Simulation summary

Formula & System & Method & Remark & Difference in gas-referenced transition-state energy between the covered and clean surfaces (covered − clean) [eV] \\
\hline
elementary step N$_{2}$O* → NO* + N* on O-covered Ir(111) with 9.7 preadsorbed O atoms per nm² & supercell area of 1.03 nm² & rev-vdW-DF2 & this method missed its lab check on clean surfaces' barriers; the layer rearranges into a higher form than its reference, and a lower one may exist; the search may have missed a lower arrangement of the layer; it binds differently on the clean surface & 1.40 \\
reaction Mo(CH2CHCH2)Cp(CO)2* + H* → Mo(CH2CHCH2)(CO)2* + CpH* on Mo(110) precovered with 11.4 H per nm² & supercell area of 1.75 nm² & rev-vdW-DF2 & this method missed its lab check on clean surfaces' barriers; the barrier may be too high, as the path starts above the reactants' lowest state; only an estimate, as no saddle converged; the clean surface's cell may differ in width; the clean surface's value is doubtful; it binds differently on the clean surface & 1.92 \\
reaction Rh(EtCp)(chd)* → Rh(cyclo[CH2CHCHCHCHCH])(EtCp)* + H* on Rh(111) precovered with 5.7 NH per nm² & 1.57 nm² cell, chd: 1,3-cyclohexadiene & r²SCAN+rVV10//rev-vdW-DF2 & the same calculation in rev-vdW-DF2 missed its lab check on clean surfaces' barriers; the slab's lower magnetic state isn't used; it binds differently on the clean surface & 1.19 \\
Ru(acac)2(CO)$_{2}$(ads) → Ru(CH$_{3}$C(O)CHC(CH$_{2}$)O)(acac)(CO)$_{2}$(ads) + H(ads) on Al-precovered Ru(10$\bar{1}$5) (5.9 Al/nm²) & 1.69 nm² cell, acac: acetylacetonate & rev-vdW-DF2 & this method missed its lab check on clean surfaces' barriers; the clean surface was searched harder than the layer; the clean surface's value is doubtful; it binds differently on the clean surface & -0.85 \\